DFT results

Within r2SCAN, Mo3Si5C8 [P3m1] (+2% biaxial strain in the (10-10) plane, other dimensions held) is found to have a mean distance to the nearest neighbour of 1.937 Å, a shortest distance from C to its first shell of neighbours of 1.887 Å and a longest distance from C to its first shell of neighbours of 2.173 Å.